Computed values

We ran r2SCAN+U with independent particles and r2SCAN+U's gap, where absorption reaches 1 per μm on CdMnO3 (space group Pnma, #62) (remark: by direct transitions alone, 0.29 eV above the indirect gap) and found that its photon energy at which absorption reaches 1 per μm is 0.87 eV.